Calculated properties

Task: estimate the SevenNet-0 (machine-learned potential) result for K2Ga2O2TeS [Pmm2, No. 25].
Answer: E_f -1.2 eV atom⁻¹

Q: What does SevenNet-0 (machine-learned potential) give for ZrFePt4 [F-43m, No. 216]?
A: The E_f is -0.4 eV atom⁻¹.

Q: What does r2SCAN give for B5AlP5As [P3m1, No. 156]?
A: The E_f is -0.3 eV atom⁻¹.

Task: estimate the OFR2 result for CrC2 [P6/mmm, No. 191] (remark: not the ground state).
Answer: E_f 0.9 eV atom⁻¹